Simulation summary

PdAuAgGa (I-4m2) by GGA-PBEsol -> E_form -0.25 eV per atom
NbMoN (P4/nmm) by GGA-PBEsol -> E_form -0.91 eV per atom
K2CrOCl5 (Cm) by HSE -> E_form -1.45 eV per atom
CaTl2O2 (R-3m) by HSE06+D3(BJ) -> E_form -1.62 eV per atom
Ga5AlP2As4 (R3) by LDA -> E_form -0.35 eV per atom
BiAsTe3 (Cm) by HSE06+D3(BJ) -> E_form -0.09 eV per atom
Hg5Cu (P4/mmm) by PET-MAD-S 1.6 (machine-learned potential) -> E_form 0.11 eV per atom
CaLaAuCu (F-43m) by r²SCAN -> E_form -0.49 eV per atom
YNiZn4 (P-6m2) by GGA-PBEsol -> E_form -0.36 eV per atom
InGaAlSb3 (Imm2) by GGA-PBEsol -> E_form -0.09 eV per atom
In2CN2O2 (P6_3/mmc) by GGA-PBEsol -> E_form -0.70 eV per atom
Ca3ZnO4 (I4/mmm) by r²SCAN -> E_form -2.74 eV per atom
Hf5NbPd2 (I4/mmm) by r²SCAN -> E_form -0.34 eV per atom
Ga2Al5P7 (Imm2) by LDA (remark: doubtful: it includes the strain energy of another functional's geometry) -> E_form -0.57 eV per atom
Ge4SnC3 (P3m1) by r²SCAN -> E_form 0.68 eV per atom
In4AsN2P (Cm) by r²SCAN -> E_form -0.05 eV per atom
CoCu8 (I4/mmm) by PET-OMat-S (machine-learned potential) -> E_form 0.07 eV per atom
AgZn2AlS4 (I-42m) by optB86b-vdW -> E_form -0.88 eV per atom
SnHgSeTe (P-6m2) by HSE (remark: doubtful: it includes the strain energy of another functional's geometry) -> E_form -0.15 eV per atom
ordered Ba0.5Sr0.5ZrO3 (I-42m) by GGA-PBEsol -> E_form -3.37 eV per atom
Ca3La3Rh3PdPt2 (C2) by GGA-PBEsol (remark: doubtful: it relaxed to a cell whose proportions differ from the given one's by over 8%) -> E_form -0.70 eV per atom
Zr3SiC (Pm-3m) by GGA-PBEsol -> E_form -0.52 eV per atom
ScPtNiCu (Pmmm) by GGA-PBEsol -> E_form -0.65 eV per atom
CaCd2PdPt (Cmcm) by PET-MAD-S 1.6 (machine-learned potential) -> E_form -0.57 eV per atom